DFT results

CuIn2AsS2 [I-4m2]
functional: LAK
remark: doubtful: the gap is so narrow that the bands may be inverted
electron effective mass: 0.07 mₑ

Mg2HgS2Se [P3m1]
functional: DFT-LDA
electron effective mass: 0.11 mₑ